{"compound": "the reaction Ru(tmm)(CO)2* → Ru(tmm)(CO)* + CO* on Ru(10-11)", "system": "tmm: trimethylenemethane", "method": "harmonic transition-state theory on optB88-vdW//rev-vdW-DF2", "remark": "the same calculation in rev-vdW-DF2 missed its lab check on barriers", "log10 of the forward rate coefficient in s⁻¹ at 200 °C": 11.0, "log10 of the forward rate coefficient in s⁻¹ at 300 °C": 11.5, "log10 of the forward rate coefficient in s⁻¹ at 400 °C": 11.9, "log10 of the reverse rate coefficient in s⁻¹ per surface site at 300 °C, for unit coverages of the reacting species": 8.1}
{"compound": "Cu₂O(100) with bridging OH at an areal density of 5.6/nm², standing in for copper's native oxide", "system": "reaction EtOH → OEt* + H* (by O-H scission; EtOH = ethanol), supercell area 1.43 nm², p_gas = 10 Pa", "method": "transition-state theory on rev-vdW-DF2//r²SCAN+rVV10", "remark": "this method missed its lab check on sticking probabilities; the product can fall back, so it assumes a further step that takes 1 s; with estimated vibrations", "lg(r_net / s⁻¹) per site, competing pathways excluded, T = 150 °C": -5.5, "lg(r_net / s⁻¹) per site, competing pathways excluded, T = 250 °C": -7.1, "lg(r_net / s⁻¹) per site, competing pathways excluded, T = 350 °C": -8.2, "lg(r_net / s⁻¹) per site, competing pathways excluded, T = 450 °C": -8.9}